Calculated properties

| Compound | Case | Method | Remark | Result |
|---|---|---|---|---|
| bare Mo(110) | reaction [C4H11O3Si]H* + MoO2Cl2 → [C4H11O3Si]MoO2Cl* + HCl at a full inhibitor layer of butyltrihydroxysilane (bound by Si(nBu)(OH)3 → SiC4H11O3* + ½ H2; 5.2 per nm²), 1.54 nm² cell, gas at 10 Pa | transition-state theory on rev-vdW-DF2//r2SCAN+rVV10 | not checked against measurements; from a constrained structure, not a true saddle; the reference layer relaxed to a lower form; the top may be a constrained point on the way into the layer; with estimated vibrations | log10 of the reaction probability per collision (400 °C) -11.8 |
| bare (001) face of TiSi2 in the C54 structure (Strukturbericht notation) | reaction Mo(PhEt)2 → C16H19Mo* + H* (by C-H scission; Mo(PhEt)2 = bis(ethylbenzene)molybdenum), 1.57 nm² cell, gas at 10 Pa | transition-state theory on optB88-vdW//r2SCAN+rVV10 | r2SCAN+rVV10 missed its lab check on sticking probabilities; a higher saddle may lie on the way; a structure isn't fully relaxed; crowded by its periodic images; the slab has a lower form | log10 of the reaction probability per collision (250 °C) 0.0 |
| pristine TiN(100) | reaction GaCl3 → GaCl2* + Cl* at a full inhibitor layer of aniline (bound by aniline → C6H6N* + ½ H2; 4.5 per nm²), less one molecule per cell,, 1.78 nm² cell, gas at 10 Pa | transition-state theory on optB88-vdW//r2SCAN+rVV10 | not checked against measurements; from a constrained structure, not a true saddle; no saddle was found; with estimated vibrations | log10 of the reaction probability per collision (250 °C) 0.0 |
| bare amorphous HfO2 | reaction [C4H9S]* + Hf(NMe2)4 → NMe2* + [C4H9S]Hf(NMe2)3 (Hf(NMe2)4 = tetrakis(dimethylamido)hafnium) at a full inhibitor layer of butanethiol (bound by BuSH → C4H9S* + H*; 0.8 per nm²), 1.19 nm² cell, gas at 10 Pa | transition-state theory on HSE06-D3(BJ)//r2SCAN+rVV10 | not checked against measurements; no saddle was found; one patch of a glass that a learned potential made; the products lie above the transition state; with estimated vibrations | log10 of the reaction probability per collision (250 °C) -3.2 |
| pristine W(110) | reaction WOCl4 → WOCl3* + Cl* at a full inhibitor layer of (dimethylamino)trimethylsilane (bound by SiMe3(NMe2) → SiC5H14N* + ½ H2; 2.0 per nm²), 1.48 nm² cell, gas at 10 Pa | transition-state theory on optB88-vdW//r2SCAN+rVV10 | not checked against measurements; from a constrained structure, not a true saddle; may include the layer's own decomposition; with estimated vibrations | log10 of the reaction probability per collision (400 °C) 0.0 |
| non-crystalline SiO2 with 4.1 surface OH groups per square nanometer | reaction CoCp(CO)2 → Co(C5H5)(CO)* + CO (CoCp(CO)2 = dicarbonyl(cyclopentadienyl)cobalt) at a full inhibitor layer of (dimethylamino)trimethylsilane (bound by SiMe3(NMe2) + H* → SiC3H9* + C2H7N; 2.8 per nm²), less one molecule per cell,, 1.45 nm² cell, gas at 10 Pa | transition-state theory on r2SCAN+rVV10 | not checked against measurements; no saddle was found; one patch of a glass that a learned potential made; the products lie above the transition state; the slab has a lower form; with estimated vibrations | log10 of the reaction probability per collision (250 °C) -19.2 |